Calculated properties

film of Bi4Si3O12(100) [I-43d] on SiO2(001) [P41212] | r²SCAN+rVV10 | W_sep: 1.84 J m-2 | interface dipole barrier: -1.89 eV
film of Co2AlSi2(11-20) [P-3m1] on SiO2(001) [P41212] | r²SCAN+rVV10 (remark: this method failed a lab check: work of separation) | W_sep: 1.27 J m-2